First-principles data

Q: What does r2SCAN+rVV10 give for a self-standing CeO2(111) film of 6 cationic layers derived from the bulk Fm-3m fluorite structure (adsorbate-free (1 × 2) surface unit cell) (remark: not checked against measurements)?
A: The mean bond length of surface oxygen with 3 cation neighbours is 2.34 angstrom, the mean QTAIM charge of surface O with 3 nearest-neighbour cations is -1.19 e, the mean bond length of surface oxygen with 4 cation neighbours is 2.34 angstrom and the mean QTAIM charge of surface O with 4 nearest-neighbour cations is -1.18 e.